Calculated properties

Crystal & Symmetry & System & Functional & Result \\
\hline
Ba$_3$In$_2$P$_4$ & C2/c & substitutional Si impurity at the P site (site 1 of 2), site fraction 1/16 & r2SCAN+D3(BJ) & net spin moment of the cell 1 μB; largest spin moment on one atom 0.345 μB \\
NbRh & P4/mmm & - & HSE06 hybrid DFT & density of states within about 0.2 eV of the Fermi level 0.674 states/eV per atom; mean Fermi velocity 7.284 10⁵ m/s \\
CdIn$_{11}$Ga$_4$As$_{12}$Sb$_4$ & Cm & - & DFT (PBEsol) & calculated gap between filled and empty levels 0.000 eV \\
nickel perrhenate & P$\bar{3}$m1 & ultrathin sheet, 2L & r2SCAN+rVV10 & hole mass (harmonic mean over directions) 2.605 m_e; largest spin moment on one atom 1.708 μB \\
CsMnF4 & P4/n & Ni substituting for Mn, 1 in 4 & r2SCAN meta-GGA & calculated widest gap near the Fermi level 0.481 eV; calculated gap between filled and empty levels 0.481 eV \\
MgRh4Zn2In & P4/mmm & Au substituting for Mg, 1 in 4 & DFT (PBEsol) & substitution energy 1.38 eV \\
TaNbCrFe & P4mm & (110) surface, 6.5 Å film & PET-OMat-S (machine-learned potential) & surface energy 2.52 J/m² \\
GeSb4S7 & P21/m & Ag substituting for Ge, 1 in 4 & DFT-LDA & calculated widest gap near the Fermi level 0.848 eV; calculated gap between filled and empty levels 0.000 eV \\